According to PET-OMAD-S (machine-learned potential), wurtzite GaP [No. 186] (-1.5% biaxial strain in the (0001) plane) has an energy relative to the unstrained cell of 5.350 meV/atom and a mean in-plane stress, positive in tension of -2.939 GPa.